{"formula": "AgTlInAlF₆", "sg": "F4̄3m", "xc": "rMS-RPBEl", "remark": "doubtful: the cell and its end members may not have kept one structure", "ΔH_mix relative to AgTl₂AlF₆ (Fm3̄m) and AgIn₂AlF₆ (Fm3̄m) [meV per atom]": -0.010}